TiK₃S₄ (space group P4̄2₁c) by r2SCAN+rVV10 -> theoretical energy gap 0.00 eV
SrZn2SbAs (space group P3m1) by HSE06 -> theoretical energy gap 0.14 eV
BaHfF₆ (barium hexafluorohafnate) (space group Cmme) by HSE06 -> theoretical energy gap 9.55 eV
Li₅Rb₂B₇O₁₄ (space group Ama2) by DD-r2SCANH with spin-orbit coupling -> theoretical energy gap 8.55 eV